HfZrO4 in Pc, Ta on Hf's site next to a vacancy of O, polar orthorhombic phase, Hf and Zr in alternate (001) planes, charge +1, on the O site with 2 Hf at 2.13 to 2.25 Å and 2 Zr at 2.13 to 2.26 Å, atom: Ta with 6 O at 1.93 to 2.19 Å, part of the defect by r2SCAN ΔSCF (remark: such values missed their lab check, which had only other elements; the frozen core may make Ta's shifts 10 to 20% too large) → core-level Ta 4f binding-energy shift (relative to Ta on Hf's site at charge +1) -1.31 eV, initial-state part of the Ta 4f shift (relative to Ta on Hf's site at charge +1) -0.82 eV, final-state (screening) part of the Ta 4f shift (relative to Ta on Hf's site at charge +1) -0.49 eV
normal spinel MgAl2O4, Ti_Al by r2SCAN with HSE06 band edges (remark: such peaks were too low in GaN; this method missed its lab check on levels) → emission peak if radiative (hole capture at charge 0) 3.24 eV
single As vacancy near where Al2O3 meets the Ga-terminated (001) face of GaAs, 1.7 Å into GaAs from interface 1 (cation-terminated top (001) face of GaAs, in contact with Al2O3) by HSE (remark: one site in one model; shallow levels aren't counted; the defect moves or rebonds away from this site; includes a wider rearrangement of the stack; a lower state of another sort isn't counted) → stable charge with the Fermi level at the VBM of GaAs 1 e, stable charge with the Fermi level at the CBM of GaAs -3 e
α-TeO2 in P41212, interstitial Pt by HSE (remark: this charge state isn't settled) → distance from the Pt atom to its nearest neighbour, O (charge +4) 1.94 Å, distance from the Pt atom to its nearest neighbour, O (charge +2) 1.97 Å, distance from the Pt atom to its nearest neighbour, O (charge 0) 1.98 Å, distance from the Pt atom to its nearest neighbour, O (charge -2) 2.04 Å, distance from the Pt atom to its nearest neighbour, O (charge -3) 2.05 Å